- KC₂N₂I (C2/m): r2SCAN+rVV10 shifted to the HSE06 gap refractive index in the long-wavelength limit 1.73, high-frequency dielectric constant 2.99, refractive index at 589 nm 1.76, birefringence Δn at long wavelengths 0.553, double refraction for 589 nm light 0.601, reciprocal dispersive power 30
- AgC₄PN₄F₂ (Pbcm): r2SCAN shifted to the HSE06 gap refractive index in the long-wavelength limit 1.60, high-frequency dielectric constant 2.55, refractive index at 589 nm 1.62, birefringence Δn at long wavelengths 0.072, double refraction for 589 nm light 0.077, reciprocal dispersive power 35
- FrMgNiF₆ (Imma): r2SCAN+U shifted to the HSE06 gap refractive index in the long-wavelength limit 1.58, high-frequency dielectric constant 2.50, refractive index at 589 nm 1.61, birefringence Δn at long wavelengths 0.070, double refraction for 589 nm light 0.082, reciprocal dispersive power 29
- MnTi₂O₅ (Cmcm): r2SCAN+U shifted to the HSE06 gap refractive index in the long-wavelength limit 2.21, high-frequency dielectric constant 4.89, refractive index at 589 nm 2.32, birefringence Δn at long wavelengths 0.146, double refraction for 589 nm light 0.183, reciprocal dispersive power 13
- MgCoMnF₆ (P-31c): r2SCAN+U shifted to the HSE06 gap refractive index in the long-wavelength limit 1.48, high-frequency dielectric constant 2.18, refractive index at 589 nm 1.49, birefringence Δn at long wavelengths 0.020, double refraction for 589 nm light 0.021, reciprocal dispersive power 77
- FrRbO2 (C2/c): r2SCAN+rVV10 shifted to the HSE06 gap refractive index in the long-wavelength limit 1.74, high-frequency dielectric constant 3.01, refractive index at 589 nm 1.78, birefringence Δn at long wavelengths 0.104, double refraction for 589 nm light 0.118, reciprocal dispersive power 23
- SrCaCrF₇ (Pnma): r2SCAN+U shifted to the HSE06 gap refractive index in the long-wavelength limit 1.47, high-frequency dielectric constant 2.17, refractive index at 589 nm 1.48, birefringence Δn at long wavelengths 0.022, double refraction for 589 nm light 0.023, reciprocal dispersive power 84
- TlCuOsCl₆ (C2): r2SCAN+rVV10 shifted to the HSE06 gap refractive index in the long-wavelength limit 2.77, high-frequency dielectric constant 7.65, refractive index at 589 nm 1.51, birefringence Δn at long wavelengths 1.017, double refraction for 589 nm light 1.219, E_onset (direct absorption, α = 1/μm) 0.96 eV
- ordered Na₀.₅Li₀.₅BaBr₃ (P2₁/c): r2SCAN+rVV10 shifted to the HSE06 gap refractive index in the long-wavelength limit 1.83, high-frequency dielectric constant 3.35, refractive index at 589 nm 1.86, birefringence Δn at long wavelengths 0.015, double refraction for 589 nm light 0.015, reciprocal dispersive power 34
- Y₆CoI₁₀ (P-1): r2SCAN+rVV10 shifted to the HSE06 gap refractive index in the long-wavelength limit 2.60, high-frequency dielectric constant 6.78, refractive index at 589 nm 2.36, birefringence Δn at long wavelengths 0.144, double refraction for 589 nm light 0.470, E_onset (direct absorption, α = 1/μm) 0.76 eV
- Lu₂ZnSe₄ (Fd-3m): r2SCAN+rVV10 shifted to the HSE06 gap refractive index in the long-wavelength limit 2.59, high-frequency dielectric constant 6.72, refractive index at 589 nm 2.76, E_onset (direct absorption, α = 1/μm) 2.68 eV, calculated onset energy in excess of the band gap E_g 1.59 eV, E_onset (direct absorption, α = 10/μm) 3.34 eV
- Ag₂BiAlS₄ (Pmn2₁): r2SCAN shifted to the HSE06 gap refractive index in the long-wavelength limit 2.59, high-frequency dielectric constant 6.69, refractive index at 589 nm 2.86, birefringence Δn at long wavelengths 0.293, double refraction for 589 nm light 0.460, E_onset (direct absorption, α = 1/μm) 2.44 eV
- RbKCeCl₆ (P-31c): r2SCAN+rVV10 shifted to the HSE06 gap refractive index in the long-wavelength limit 1.67, high-frequency dielectric constant 2.79, refractive index at 589 nm 1.72, birefringence Δn at long wavelengths 0.015, double refraction for 589 nm light 0.016, reciprocal dispersive power 14
- Cs₂HgPdCl₆ (I4/mmm): r2SCAN+rVV10 shifted to the HSE06 gap refractive index in the long-wavelength limit 2.09, high-frequency dielectric constant 4.37, refractive index at 589 nm 2.40, birefringence Δn at long wavelengths 0.171, double refraction for 589 nm light 0.473, E_onset (direct absorption, α = 1/μm) 2.41 eV
- TlNiMo₂O₈ (P-3m1): r2SCAN+U shifted to the HSE06 gap refractive index in the long-wavelength limit 2.30, high-frequency dielectric constant 5.28, refractive index at 589 nm 2.48, birefringence Δn at long wavelengths 0.138, double refraction for 589 nm light 0.305, E_onset (direct absorption, α = 1/μm) 1.16 eV
- Cs₂AtBr₇ (I4/mmm): r2SCAN shifted to the HSE06 gap + SOC refractive index in the long-wavelength limit 2.38, high-frequency dielectric constant 5.67, refractive index at 589 nm 3.57, birefringence Δn at long wavelengths 0.233, double refraction for 589 nm light 0.594, E_onset (direct absorption, α = 1/μm) 2.06 eV
- Rb₃Y₂PuTe₆ (C2/m): r2SCAN+rVV10 shifted to the HSE06 gap refractive index in the long-wavelength limit 2.35, high-frequency dielectric constant 5.51, refractive index at 589 nm 2.54, birefringence Δn at long wavelengths 0.156, double refraction for 589 nm light 0.260, E_onset (direct absorption, α = 1/μm) 2.34 eV
- ordered K₀.₅Na₀.₅TlI₂ (P2/m): r2SCAN+rVV10 shifted to the HSE06 gap refractive index in the long-wavelength limit 2.07, high-frequency dielectric constant 4.27, refractive index at 589 nm 2.16, birefringence Δn at long wavelengths 0.030, double refraction for 589 nm light 0.037, reciprocal dispersive power 15
- Cs4La3PuS8 (R-3m): r2SCAN+rVV10 shifted to the HSE06 gap refractive index in the long-wavelength limit 2.08, high-frequency dielectric constant 4.31, refractive index at 589 nm 2.15, birefringence Δn at long wavelengths 0.089, double refraction for 589 nm light 0.113, E_onset (direct absorption, α = 1/μm) 2.80 eV
- Fr2MoBr6 (Fm-3m): r2SCAN+U+rVV10 shifted to the HSE06 gap refractive index in the long-wavelength limit 2.08, high-frequency dielectric constant 4.34, refractive index at 589 nm 2.00, E_onset (direct absorption, α = 1/μm) 1.48 eV, calculated onset energy in excess of the band gap E_g 0.20 eV, E_onset (direct absorption, α = 10/μm) 3.69 eV
- AgNiCl4 (P2/m): r2SCAN+U+rVV10 shifted to the HSE06 gap refractive index in the long-wavelength limit 2.67, high-frequency dielectric constant 7.11, refractive index at 589 nm 1.73, birefringence Δn at long wavelengths 0.792, double refraction for 589 nm light 0.967, E_onset (direct absorption, α = 1/μm) 1.16 eV
- AgBiO₂ (P6₃/mmc): r2SCAN shifted to the HSE06 gap refractive index in the long-wavelength limit 2.39, high-frequency dielectric constant 5.69, refractive index at 589 nm 2.55, birefringence Δn at long wavelengths 0.181, double refraction for 589 nm light 0.261, E_onset (direct absorption, α = 1/μm) 3.10 eV
- C₁₄H₁₂CuN₈S₂ (C2/c): r2SCAN+rVV10 shifted to the HSE06 gap refractive index in the long-wavelength limit 1.78, high-frequency dielectric constant 3.16, refractive index at 589 nm 1.81, birefringence Δn at long wavelengths 0.247, double refraction for 589 nm light 0.268, reciprocal dispersive power 31
- RaOsF₆ (R-3m): r2SCAN shifted to the HSE06 gap refractive index in the long-wavelength limit 1.63, high-frequency dielectric constant 2.65, refractive index at 589 nm 1.68, birefringence Δn at long wavelengths 0.029, double refraction for 589 nm light 0.024, E_onset (direct absorption, α = 1/μm) 2.30 eV